Calculated properties

A surface Mo atom (bonded to H, 2 O and 10 Mo; 1.1 Å below the adsorbate-free surface's top heavy atom) beside adsorbed atomic H on Mo(110), with half a layer of O in threefold hollows (2×1) (coverage 0.89 per nm²) was studied in r2SCAN ΔSCF on r2SCAN+rVV10 geometries, where its Mo 3d5/2 core-level binding energy relative to E$_F$ (calibrated against one experimental peak) equals 228.32 eV, its molybdenum 3d5/2 core-electron binding energy shift (ΔCEBE) from the same level in the substrate equals 0.43 eV, its initial-state part of BE(Mo 3d5/2) − BE(substrate Mo 3d5/2) equals 0.53 eV and its final-state term of ΔE$_B$(Mo 3d5/2) relative to the substrate peak equals -0.10 eV.